Calculated properties

Crystal & Symmetry & Case & Functional & Result & experiment \\
\hline
calcium gold phosphide (CaAu6P2) & No. 139 & - & r2SCAN+rVV10 & calculated density 13.25 g/cc; decomposition energy (negative if stable) 107 meV/atom; E_coh per atom 3.83 eV per atom; D(EF) 0.30 per eV per atom & - \\
LaKSiSe4 & No. 4 & - & r2SCAN+rVV10 & average electron effective mass 1.30 m_0 & - \\
mercury tungsten oxide (Hg2WO4) & No. 15 & - & r2SCAN+rVV10, averaged at 300 K & avg. mh* 0.86 m_0 & - \\
Hg2SCN & No. 8 & - & r2SCAN+D4 & mean atomic volume 22.3 A^3/atom & - \\
CrS & P42/mmc & - & r2SCAN meta-GGA & maximum atomic magnetic moment μ_max 3.31 μ_B; spontaneous magnetization 0.00 T; FM stabilisation energy against the most favourable competing order -28 meV per magnetic atom & CrS (C2/c): ordered moment = 3.4 μB (for Cr, 77 K) \\
TlOH·H2O & Pc & - & rev-vdW-DF2, at 0 K, by one route & Psp 30.2 μC cm⁻² & - \\
yttrium scandium chloride (YScCl3) & No. 12 & gap: own, wavelength: 1550, thickness: 500 & r2SCAN+rVV10 with independent particles and r2SCAN+rVV10's gap, at long wavelengths & zero-frequency IPA refractive index n(0) 2.89; Δn(ω→0) in the IPA 0.232 & - \\
LiCuS & R-3m & - & HSE06 hybrid DFT & mean atomic volume 14.6 A^3/atom & - \\